With transition-state theory on r2SCAN+rVV10, we obtain for the reaction Mo(PhEt)(PhEt·H)* + H2 → Mo(PhEt·H)(H2)* + PhEt (with the co-reactant's H-H bond parted) on methylated amorphous SiO2 (a model of SiOCH), with 2.8 Si-CH3 and 1.4 OH per nm², carrying the product of O-H* + Mo(PhEt)2 → O-Mo(PhEt)(PhEt·H)* (1.45 nm² cell, gas at 10 Pa) (remark: not checked against measurements; a lower path may exist; an approximate top, which may be no true saddle; its electronic state is in doubt; one patch of a glass that a learned potential made; the precursor's own reaction is doubtful; the slab may have a lower form; with estimated vibrations) a log10 of the net turnover frequency in s⁻¹ at 150 °C, neglecting competing reactions of -11.2, a log10 of the net turnover frequency in s⁻¹ at 250 °C, neglecting competing reactions of -8.5, a log10 of the net turnover frequency in s⁻¹ at 350 °C, neglecting competing reactions of -6.7 and a log10 of the net turnover frequency in s⁻¹ at 450 °C, neglecting competing reactions of -5.4.
With transition-state theory on rev-vdW-DF2//r2SCAN+rVV10, we obtain for the reaction HfCl4 → HfCl3* + Cl* at a full inhibitor layer of butanoic acid (bound by nPrCOOH → C4H7O2* + ½ H2; 6.1 per nm²), less one molecule per cell, on clean (111) facet of Cu (lateral cell area 1.48 nm², under 10 Pa of gas) (remark: not checked against measurements; from a constrained structure, not a true saddle; the inhibitors move aside, over an unknown barrier; the top may be a constrained point on the way into the layer; with estimated vibrations) a log10 of the net turnover frequency in s⁻¹ at 150 °C, neglecting competing reactions of -9.5, a log10 of the net turnover frequency in s⁻¹ at 250 °C, neglecting competing reactions of -7.8 and a log10 of the net turnover frequency in s⁻¹ at 350 °C, neglecting competing reactions of -6.6.
With transition-state theory on optB88-vdW//r2SCAN+rVV10, we obtain for the reaction Co(CO)3(NO) → O* + C3CoNO3* at a full inhibitor layer of aniline (bound by aniline → C6H6N* + ½ H2; 4.5 per nm²) on clean TiN(100) surface (lateral cell area 1.78 nm², under 10 Pa of gas) (remark: not checked against measurements; with estimated vibrations) a log10 of the net turnover frequency in s⁻¹ at 150 °C, neglecting competing reactions of -23.5, a log10 of the net turnover frequency in s⁻¹ at 250 °C, neglecting competing reactions of -19.5 and a log10 of the net turnover frequency in s⁻¹ at 350 °C, neglecting competing reactions of -16.7.
Calculations on the reaction [C8H18O3P]H* + Ru(EtCp)2 → [C8H18O3P]Ru(EtCp)* + EtCpH (Ru(EtCp)2 = bis(ethylcyclopentadienyl)ruthenium) at a full inhibitor layer of octylphosphonic acid (bound by OctPO3H2 → PC8H18O3* + ½ H2; 5.7 per nm²) on clean (0001) facet of Ru (lateral cell area 1.57 nm², under 10 Pa of gas) with transition-state theory on r2SCAN+rVV10 (remark: not checked against measurements; a lower path may exist; an inhibitor lifts off the surface, over an unknown barrier; from a constrained structure, not a true saddle; the final products' energy is unknown; with estimated vibrations) yield a log10 of the net turnover frequency in s⁻¹ at 150 °C, neglecting competing reactions of -129.8, a log10 of the net turnover frequency in s⁻¹ at 250 °C, neglecting competing reactions of -105.3 and a log10 of the net turnover frequency in s⁻¹ at 350 °C, neglecting competing reactions of -88.6.